formula  symmetry  case  functional  remark  result
amorphous SiO2 with 4.1 F per nm²  -  surface Si atom (bonded to 3 O, and to O of the adsorbate; 3.3 Å below the adsorbate-free surface's top heavy atom) beside reacted Hf(OMe)4 (split into C3H9HfO3 (on O) and CH3O (on Si)), coverage 0.69 per nm²  PBEsol ΔSCF on r2SCAN+rVV10 geometries  its lab check passed, but had no case like this; one small patch, and a learned potential made the glass; the surface is metastable, as it has a lower form; other products may be lower  Si 2p3/2 BE (vs. E$_{vac}$ of the adsorbate-free surface, one-point calibration to experiment) 108.95 eV; binding energy offset of the silicon 2p3/2 photoemission peak from the substrate's own peak -0.30 eV
Si(nPr)(OMe)3 adsorbed on Si(100)-(2×1), with one OH and one H on each dimer, and every OH on the same side of the row  -  coverage 0.42 per nm², intact  HSE06-D3//r2SCAN+rVV10  not checked against measurements  energy of adsorption, negative when adsorption is favorable -0.88 eV
Si–C bond scission by water in the low-k SiOCH cluster model Si(OSiH$_{3}$)$_{3}$–CH$_{3}$ under aqueous conditions  -  extra explicit H2O: 3, medium: pure water, mechanism: associative  r2SCAN-D4/SMD//B3LYP-D4  this method missed its lab check  Gibbs free energy of the reactant complex relative to the separated reactants at 25 °C 24.4 kJ/mol; first transition-state Gibbs energy referenced to infinitely separated reactants (silicon–oxygen bond formation and 2 hydrogen transfers, 25 °C) 101.1 kJ/mol; Gibbs free energy change ΔG on going from the separated reactants to the second TS (Si–C scission and hydrogen transfer) at 25 °C 185.2 kJ/mol; relative free energy of the product complex (PC) at 25 °C, with the sum of the isolated reactants set to zero -70.1 kJ/mol
gaseous MoO(OOH)Cl3  -  -  ωB97X-D3(BJ)  -  permanent dipole moment 3.00 D
polar orthorhombic (Pca21) ZrO2 with Ca on 3.12% of the cation sites and compensating vacancies on 1.56% of the O sites  -  (111) film at +1% biaxial strain, one quasi-random Zr31CaO63 cell, uniform polarization reversal with oxygen crossing the cation planes, through Pbcm  LDA  the same calculation in r2SCAN+rVV10 missed its lab check; real films switch at far lower fields  intrinsic switching field from the maximum slope of the energy path, forward 18.0 MV/cm; intrinsic coercive field from the maximum slope of the switching path, backward 15.5 MV/cm
amorphous InZnO_x (In/Zn = 1/2)  -  In atom (neighbours O at 2.05, 2.08, 2.10, 2.18 and 2.63 Å; nearest metal Zn at 2.89 Å; 2.15 Å from the defect) at an O vacancy (charge +1; the missing O was bonded to 2 In and 1 Zn; nearest metals Zn at 1.7 Å, In at 2.1 Å, In at 2.1 Å, Zn at 2.9 Å and Zn at 3.2 Å)  HSE06 on r2SCAN geometries  not checked against measurements; a learned potential made the glass; this method's Ga and In couplings were 30 to 70% too small in two measured radicals; the isotropic part lacks core polarization; this form is never the stable one in HSE06  ¹¹⁵In isotropic hyperfine coupling constant 142 MHz; weakest principal hyperfine coupling to the indium-115 nucleus 119 MHz; second-strongest principal hyperfine coupling to the indium-115 nucleus 123 MHz; principal hyperfine parameter A$_{ii}$ of ¹¹⁵In (largest in magnitude) 184 MHz
amorphous hydrogenated silicon carbonitride (a-SiCN:H) containing 21 at.% hydrogen (Si$_{46}$N$_{32}$C$_{26}$H$_{28}$ model)  -  reaction Si-N + NH3 → Si-NH2 + H-N of one molecule with one Si-N bond, at one Si–N bond (1.84 Å) chosen for its low-lying transition state, where the attacked Si has 1 N and 3 C neighbors and the leaving N has 3 Si, at 84° and 132° to the bond  r2SCAN on r2SCAN+rVV10 geometries  barely checked against measurements; the glass is a bond-switching model; this glass's gap and easiest reactions may be those of defects; probably about 0.2 eV too low, to judge by coupled cluster on molecules  transition-state energy relative to the gas-phase molecule and pristine glass 0.21 eV; barrier height from the molecule's lowest-energy configuration adjacent to the bond 0.28 eV
4H-SiC(0001), with one OH on each top Si atom  -  MoO2Cl2 adsorbed, 0.98 nm² cell  transition-state theory on HSE06-D3(BJ)//r2SCAN+rVV10  not checked against measurements; on the hexagonally stacked one of this polytype's two terraces  common logarithm of k$_{des}$ in s⁻¹ for the molecularly adsorbed species leaving intact at 150 °C 11.5; common logarithm of k$_{des}$ in s⁻¹ for the molecularly adsorbed species leaving intact at 250 °C 12.5; common logarithm of k$_{des}$ in s⁻¹ for the molecularly adsorbed species leaving intact at 350 °C 13.1
β-Ga$_{2}$O$_{3}$  C2/m, monoclinic  Sb$_\text{Ga}$, charge +2, on the Ga site with 6 O at 1.94 to 2.07 Å, atom: Ga with 6 O at 1.90 to 2.18 Å, 3.1 Å from the defect  HSE06 ΔSCF on r2SCAN geometries  such values missed their lab check, which had only other elements  Ga 2p core-level shift relative to the same site in the perfect crystal 0.95 eV; Ga 2p BE shift referenced to the mean over Ga sites in the pristine host 0.90 eV
transfer of one hydrogen atom from adsorbed MoO(NH$_{2}$)Cl$_{4}$ to the Mo/N-terminated β-Mo$_{2}$N(001) surface to leave adsorbed MoO(NH)Cl$_{4}$  -  -  rev-vdW-DF2  -  stretched N-H bond length in the TS geometry (bond breaking) 1.53 Å; imaginary frequency of the transition state (magnitude, rigid slab) 1215 cm-1; q$_{ads}$(TS), net Bader charge -2.44 e; change in forward activation energy on including zero-point energy -0.20 eV
an O vacancy in amorphous Ga-Zn oxide (Ga:Zn = 1:1)  -  162-atom sample no. 7  r2SCAN + transition-state theory  a learned potential made the glass; not checked against measurements  defect diffusivity at 100 °C in charge state +2, as log10(D in cm²/s) -22.6; defect diffusivity at 200 °C in charge state +2, as log10(D in cm²/s) -18.1; defect diffusivity at 300 °C in charge state +2, as log10(D in cm²/s) -15.2; defect diffusivity at 400 °C in charge state +2, as log10(D in cm²/s) -13.2
strontium-doped HfO$_{2}$ in the polar Pca2_1 phase, Sr on 3.12% of cation sites with compensating V_O on 1.56% of O sites  -  epitaxially strained to the (111) plane of the polar phase at +1% biaxial strain, in its own lowest-energy orientation, single Hf$_{31}$SrO$_{63}$ SQS  LDA  not checked against measurements  min(a$_{pc}$, b$_{pc}$, c$_{pc}$) 5.003 Å; middle pseudocubic lattice parameter 5.035 Å; longest pseudocubic lattice constant 5.214 Å
gas-phase ion-pair formation e⁻ + TeEtF → TeF⁻ + C2H5⁺ + e⁻  -  -  B2GP-PLYP-D3(BJ)//ωB97X-D3(BJ)  not checked against measurements  E$_{th}$ (thermochemical, 0 K) 8.21 eV
non-crystalline Si$_{3}$N$_{4}$ with 4.3 surface NH$_{2}$ and 4.3 surface NH per square nanometer  -  (cyclopentadienyl)tris(dimethylamido)hafnium adsorbed on a full inhibitor layer of butanal (bound by butanal → C4H8O*; 0.9 per nm²), supercell area of 1.16 nm²  optB88-vdW//r2SCAN+rVV10  not checked against measurements; one patch of a glass that a learned potential made; the slab has a lower form  E$_{ads}$ of the molecule (negative = bound) -1.39 eV
Ge-doped polar orthorhombic Hf$_{0.5}$Zr$_{0.5}$O$_{2}$ (Pca2₁) with Ge on 6.25% of cation sites  -  coherently strained (001) film, +2% biaxial, disorder represented by one Hf$_{15}$Zr$_{15}$Ge$_{2}$O$_{64}$ quasirandom cell, single ferroelectric domain, 1-axis long, 3-axis parallel to the fluorite-referenced polarization  LDA  not checked against measurements  stiffness matrix element C11 256 GPa; stiffness matrix element C22 363 GPa; stiffness matrix element C33 353 GPa; stiffness matrix element C23 127 GPa; stiffness matrix element C13 87 GPa; stiffness matrix element C12 85 GPa
O vacancy near the SiO$_{2}$/Si$_{0.75}$Ge$_{0.25}$(001) interface, Si$_{0.75}$Ge$_{0.25}$ coherently strained to Si  -  4.5 Å inside amorphous SiO$_{2}$ from interface 2, site coordinated by 2 Si, Fermi level at the valence band maximum of Si$_{0.75}$Ge$_{0.25}$, relative to O$_{2}$ molecules  HISS  one site in one model; not converged with the cell's size; not checked against measurements  defect formation energy in charge state +2 8.19 eV